Simulation summary

Calculations on an O atom (bonded to 2 In, 1 Ga and 1 Zn; to 1 In, 1 Ga and 1 Zn without the defect; 2.49 Å from the defect) at interstitial H (charge -1; as H on metal; nearest metals In at 1.8 Å, Ga at 2.4 Å, Ga at 2.9 Å, In at 2.9 Å and Zn at 3.0 Å) in amorphous 3:2:1 indium-gallium-zinc oxide with LAK on r2SCAN geometries (remark: such values missed their lab check; a learned potential made the glass; usually not the lowest form at this charge) yield a quadrupole coupling C_Q of ¹⁷O of -4.33 MHz. Calculations on an O atom (bonded to 2 H, and to Si of the surface) of intact adsorbed H2O on bare Si0.5Ge0.5(100), with buckled dimers (p(2×2)) (coverage 0.82 per nm²) with PBEsol ΔSCF on r2SCAN+rVV10 geometries (remark: not checked against measurements; one random arrangement of the alloy) yield a core-level O 1s binding-energy shift (relative to O bonded to 2 H in gaseous H2O) of -0.24 eV. Calculations on a defect pair of substitutional Hf on the Al site and a N interstitial in AlN (charge +1, spin 1/2, about C1 symmetry, nucleus: Hf with 6 N at 2.02 to 2.68 Å, part of the defect, 2.05 Å from the atom with the most spin) with r2SCAN on HSE06 geometries (remark: the isotropic part lacks core polarization) yield an isotropic ¹⁷⁷Hf hyperfine coupling a of -16.9 MHz and an axial ¹⁷⁷Hf hyperfine coupling b (A∥ = a + 2b) of 1.74 MHz. Calculations on the etch step (*Si)(*SiH)2SiH + H2O(g) + H2O(g) → (*SiH)2SiH(OH) + *SiH + H2O(g) (H2O breaking the Si-Si back bond, with a second H2O as the proton's relay) on Si(110), with one H on each top Si atom (1.25 nm² cell) with HSE06-D3(BJ)//r2SCAN+rVV10 with a ωB97M-V cluster correction (remark: not checked against measurements) yield a co-adsorption energy of both molecules before reaction (negative if bound) of -0.50 eV, a reaction energy (from the separated reactants to the separated products) of -0.21 eV, a reaction energy (from the separated reactants to the adsorbed products, before desorption) of -0.54 eV and a desorption energy of the gaseous product of 0.33 eV.